Computed values

crystal & symmetry & functional & remark & energy of mixing from MoPt2Se5Te and MoPt2S5Te in the Cm structure [meV/atom] \\
\hline
MoPt2SeS4Te & P1 & HSE06 & doubtful: it includes the strain energy of another functional's geometry & -3.056 \\
MoPt2Se4STe & P1 & LDA & doubtful: it includes the strain energy of another functional's geometry & -3.341 \\